{"compound": "ordered InTe0.5Se0.5", "space_group": "P63mc", "method": "vdW-DF2", "formation energy per atom [eV per atom]": -0.42}
{"compound": "Ga2In3P3Sb2", "space_group": "Cm", "method": "DFT (r2SCAN)", "formation energy per atom [eV per atom]": -0.30}
{"compound": "AlGa3As3Sb", "space_group": "R3m", "method": "SevenNet-0 (machine-learned potential)", "formation energy per atom [eV per atom]": -0.31}
{"compound": "Ti2Mo2CN", "space_group": "Imm2", "method": "DFT-PBEsol", "formation energy per atom [eV per atom]": -0.71}
{"compound": "PbZnTe2", "space_group": "R3m", "method": "r2SCAN+D3(BJ)", "formation energy per atom [eV per atom]": -0.31}
{"compound": "Ag4Cu", "space_group": "R-3m", "method": "DFT-PBEsol", "formation energy per atom [eV per atom]": 0.06}
{"compound": "PbLa2I2", "space_group": "P-3m1", "system": "2D sheet, 1 layer", "method": "HSE06+D3(BJ)", "remark": "doubtful: it includes the strain energy of another functional's geometry", "formation energy per atom [eV per atom]": -1.43}
{"compound": "HgFeO", "space_group": "C2/m", "method": "DFT-PBEsol", "formation energy per atom [eV per atom]": -0.48}
{"compound": "ordered Mg0.5Cd0.5Zr3", "space_group": "Cmmm", "method": "OFR2", "formation energy per atom [eV per atom]": -0.03}
{"compound": "IrFeVTa5", "space_group": "Pmm2", "method": "r2SCAN+rVV10", "formation energy per atom [eV per atom]": -0.22}
{"compound": "Hf6CN", "space_group": "P-31c", "method": "DFT (r2SCAN)", "formation energy per atom [eV per atom]": -0.77}
{"compound": "GaInS2Se", "space_group": "Cmc21", "system": "2D sheet, 1 layer", "method": "rVV10", "formation energy per atom [eV per atom]": -0.61}